Relaxed structures from a DFT study of the aqueous cleavage of the Si-O bond of Si(CH3)2(OH)-OSiH3 (a cluster model of a low-k organosilicate) by HF2⁻ with NH4⁺; 3 further explicit waters, its parts already together

They can include metastable forms and fragments. Learned potentials proposed many of the starting structures.

The reactants' complex (2 C, 2 F, 21 H, 1 N, 5 O and 2 Si atoms, singlet), relaxed in B3LYP-D4 in a continuum of water:
33
pbc="F F F"
C 3.164 1.222 0.009
Si 1.319 1.045 -0.069
C 0.407 2.652 -0.046
O 0.742 0.135 1.184
O 0.929 0.219 -1.471
Si 1.664 -0.344 -2.842
F -1.586 -2.913 0.666
F -2.511 -2.137 2.638
N -1.803 -0.836 -1.103
O -3.194 1.16 0.338
O 1.014 -2.51 0.97
O -1.662 0.492 2.481
H 3.456 1.767 0.922
H 3.658 0.237 0.027
H 3.544 1.785 -0.859
H 0.571 3.18 0.907
H 0.754 3.305 -0.864
H -0.675 2.489 -0.169
H 0.907 -0.849 1.163
H 2.825 -1.198 -2.492
H 2.124 0.79 -3.679
H 0.657 -1.14 -3.581
H -2.099 -2.508 1.742
H -2.258 -1.118 -1.976
H -1.974 -0.426 2.626
H -0.854 -0.482 -1.309
H -1.736 -1.658 -0.458
H -2.661 1.005 1.162
H -2.956 2.054 0.049
H 0.059 -2.752 0.872
H 1.318 -2.975 1.763
H -2.358 -0.076 -0.643
H -0.785 0.386 2.042

The products' complex (2 C, 2 F, 21 H, 1 N, 5 O and 2 Si atoms, singlet), relaxed in B3LYP-D4 in a continuum of water:
33
pbc="F F F"
C 1.209 -1.441 -2.214
Si 1.589 -1.232 -0.421
C 2.744 -2.469 0.317
O 0.171 -1.136 0.4
O -1.988 -0.122 -0.663
Si -3.043 -1.053 -1.541
F 2.329 0.232 -0.249
F 0.017 -0.333 2.738
N -0.389 2.97 1.078
O -2.187 0.964 2.022
O -0.589 2.084 -1.628
O 1.761 1.587 2.322
H 0.66 -2.382 -2.381
H 0.586 -0.61 -2.58
H 2.135 -1.474 -2.81
H 3.715 -2.461 -0.205
H 2.318 -3.482 0.238
H 2.921 -2.252 1.383
H 0.136 -0.856 1.389
H -4.164 -0.166 -1.926
H -2.388 -1.593 -2.758
H -3.549 -2.186 -0.726
H -1.166 -0.557 -0.279
H -0.361 2.779 0.053
H -1.175 2.415 1.482
H -0.516 3.97 1.256
H 0.49 2.622 1.523
H -2.332 0.604 1.125
H -1.406 0.453 2.358
H 0.222 1.726 -2.021
H -1.113 1.291 -1.371
H 1.132 0.849 2.549
H 2.234 1.26 1.539

An intermediate (2 C, 2 F, 21 H, 1 N, 5 O and 2 Si atoms, singlet), relaxed in B3LYP-D4 in a continuum of water:
33
pbc="F F F"
C -0.857 2.821 0.15
Si 0.08 1.226 0.465
C 1.95 1.193 0.262
O -0.818 -0.122 1.018
O -0.171 0.537 -1.201
Si -0.461 1.125 -2.691
F 0.292 1.618 2.266
F -1.048 -3.29 -1.658
N -2.7 -1.359 -0.515
O 1.604 -2.454 1.383
O 1.62 -0.47 3.313
O 0.813 -1.939 -1.137
H -0.434 3.357 -0.716
H -0.84 3.505 1.01
H -1.91 2.599 -0.092
H 2.483 1.755 1.042
H 2.227 1.603 -0.723
H 2.313 0.152 0.286
H -2.209 -2.131 -1.009
H 0.454 2.245 -3.045
H -0.259 0.032 -3.679
H -1.857 1.621 -2.833
H -0.167 -2.689 -1.413
H -3.451 -1.746 0.066
H -2 -0.845 0.09
H 2.497 -2.829 1.399
H -3.11 -0.716 -1.2
H 1.624 -1.716 2.044
H -0.948 -0.129 1.977
H 1.178 0.35 2.987
H 2.529 -0.201 3.515
H 1.111 -2.103 -0.199
H 0.465 -0.999 -1.162
